First-principles data

Compound  Theory  Remark  ΔH<sub>r</sub>(T = 298 K) [kJ mol⁻¹]
gas-phase reaction Al(CH3CH(CH3)O)(N(CH3)2)2 → AlH(CH3CH(CH3)O)(N(CH3)2) + CH3NCH2  ωB97M-V//PBE0-D3(BJ) in PySCF  not checked against measurements  165.4
ligand-exchange pathway from SiHCl<sub>3</sub> + SiH(CH<sub>3</sub>)<sub>3</sub> to SiH<sub>2</sub>Cl<sub>2</sub> + SiCl(CH<sub>3</sub>)<sub>3</sub> in the gas phase  r²SCAN-D4//ωB97X-D3(BJ)  not checked against measurements  -19.9